PET-MAD (a learned potential) gives O/Hf(0001) at +1% strain a O adsorption energy at 1/4 ML of -7.44 eV, a O adsorption energy from 1/4 to 1/2 ML of -7.03 eV, a O adsorption energy from 1/2 to 1 ML of -6.54 eV and a upright O vibration at 1/4 ML of 465 cm⁻¹.

PET-MAD (a learned potential) gives a (10-11) grain boundary in Ru with C at interstitial site 2 and a vacancy at the expanded site, in a 2-fold supercell a segregation energy per defect of -0.338 eV and an excess volume of 0.676 Å.

PET-MAD (a learned potential, unrelaxed) predicts that the As dopant occupying void site 1, surrounded by 4 Ti and 5 Si atoms, in the film of amorphous-Ti0.50Si0.50-on-Si contact sample 12 has a segregation energy from the bulk of 0.419 eV.

PET-MAD (a learned potential) gives Ge hopping along Si⁴⁺-O-Si⁴⁺ in amorphous SiO2 with an oxygen vacancy (across 44: Si-O-Si 162°) at +4.0% strain a formation energy relative to the atom in crystalline Si of 3.13 eV and an energy change in the hop of -0.189 eV.

LDA (SIESTA, on a learned potential's structure, single-ζ) predicts that a Σ = 19 (331) copper grain boundary with a substitutional sulfur solute on the compact site has a specific resistance of 1.016 fΩ m².

OrbMol (a learned potential, on PBE0 structures) predicts that the insertion of SiHCl into H3Si-OSiH3 has an insertion barrier of -4.21 kJ/mol and a reaction energy of -189.36 kJ/mol.

a tunnelling model on r²SCAN (VASP, relaxed) gives wide sample 6 of the contact of amorphous Ti0.50(Si,Ge)0.50 on Si0.5Ge0.5 with Ge replaced by Sb at plane 4, site 5 (3 Ge and 1 Si neighbours) a log10 of the contact resistivity in Ω cm² of -9.27.

r²SCAN (VASP, relaxed, spin orbit: False, test path: True) predicts that Ga migrating along the Si⁰–Si³⁺–O path at the Si(110)/SiO2 interface (model A, entry 34, Si–Si distance 2.42 Å, Si–O–Si angle 143°) under -1.2% strain has an energy change in the hop of 0.265 eV and a migration barrier of 1.55 eV.

PET-MAD (a learned potential) gives S migration along the Si⁰-Si³⁺-O path at the Si(110)/SiO2 interface (model D, entry 53, Si-Si bond length 2.31 Å, Si-O-Si bond angle 149°) an energy change in the hop of -0.344 eV and a migration barrier of 0.402 eV.

HSE gives P hopping along Si³⁺-O-Si³⁺ at a Si(111)/SiO2 interface, model A (across 14: Si-O-Si 136°) at -7.0% strain with charge +1 a formation energy relative to the atom in crystalline Si and a host with the same charge of 3.00 eV, an energy change in the hop of 0.208 eV and a migration barrier of 0.85 eV.

PET-MAD (a learned potential) predicts that oxygen on a monolayer of Re on Re on V(110) at +3% strain has a O adsorption energy at 1/4 ML of -4.39 eV, a O adsorption energy from 1/4 to 1/2 ML of -4.31 eV, a O adsorption energy from 1/2 to 1 ML of -3.66 eV and a upright O vibration at 1/4 ML of 523 cm⁻¹.

LDA (SIESTA, on a learned potential's structure, single-ζ) predicts that a Σ7(123) grain boundary in Mo with C in hole 1 has a specific resistance of 0.79 fΩ m².

r²SCAN gives a Σ27(115) CSL boundary in copper with an interstitial C atom in void 2 an excess volume of 0.531 Å and a specific resistance of 0.7017 fΩ m².

RPA (VASP) predicts that oxygen on Be(0001) has a O adsorption energy at 1/4 ML of -4.02 eV, a O adsorption energy from 1/4 to 1/2 ML of -3.65 eV and a O adsorption energy from 1/2 to 1 ML of -1.39 eV.

r²SCAN (our DFT code, unrelaxed) gives B_Si at the a-Ti0.50Si0.50/Si contact (plane 3, site 1, 4 Si neighbours, sample 20) a segregation energy from the bulk of -0.295 eV and a shift of the electron barrier of 0.648 eV.

PET-MAD (a learned potential) predicts that O adsorbed on an Al/V/Al(111) sandwich structure strained by -4.9% has a O adsorption energy at 1/4 ML of -5.07 eV, a O adsorption energy from 1/4 to 1/2 ML of -5.04 eV, a O adsorption energy from 1/2 to 1 ML of -5.55 eV and a upright O vibration at 1/4 ML of 434 cm⁻¹.

PET-MAD (a learned potential) predicts that Pd hopping along Si⁰-Si¹⁺-CH2(for O) at a Si(111)/SiO2 interface, model A (entry 62: Si-Si 2.39 Å, Si-O-Si 147°) with charge -1 has an energy change in the hop of 1.86 eV and a migration barrier of 2.29 eV.

r²SCAN predicts that a Ru (10-14) GB with C segregated to interstices 1 and 3 and O to interstice 2 has a segregation energy per defect of -1.32 eV, a boundary energy of -0.447 J/m² and an excess volume of 0.796 Å.

LDA (CP2K, unrelaxed, minimal basis) predicts that a Σ11(113) rhodium grain boundary with hydrogen segregated to interstices 1 and 2 has a specific resistance of 0.2043 fΩ m².

the mean of r²SCAN and BEEF-vdW gives oxygen on a monolayer of Ru on Os on Ru(0001) a O adsorption energy at 1/4 ML of -2.78 eV, a O adsorption energy from 1/4 to 1/2 ML of -2.21 eV, a O adsorption energy from 1/2 to 1 ML of -1.60 eV, a change in work function at 1/4 ML of 0.24 eV, a upright O vibration at 1/4 ML of 487 cm⁻¹ and an energy of swapping the top two layers under oxygen of 0.17 eV/atom.

PET-MAD (a learned potential) gives a Σ5(310) copper grain boundary with nitrogen occupying interstitial position 1 a segregation energy per defect of -0.483 eV, a boundary energy of 0.562 J/m² and an excess volume of 0.480 Å.

r²SCAN (our DFT code, on a learned potential's structure) gives a Σ3 (112) twin boundary in molybdenum with sulfur replacing the host atom at the crowded site a specific resistance of 1.434 fΩ m².

the mean of r²SCAN and BEEF-vdW predicts that oxygen on Pd(111) at -2% strain has a O adsorption energy at 1/4 ML of -1.26 eV, a O adsorption energy from 1/4 to 1/2 ML of -0.434 eV, a O adsorption energy from 1/2 to 1 ML of 0.929 eV, a change in work function at 1/4 ML of 0.55 eV, a upright O vibration at 1/4 ML of 462 cm⁻¹ and an energy of swapping the top two layers under oxygen of 0.00 eV/atom.

kinetic Monte Carlo on PET-MAD (a learned potential) predicts that oxygen on Zr(0001), after 1 L of O2 at 400 K has an oxygen coverage of 0.34 ML.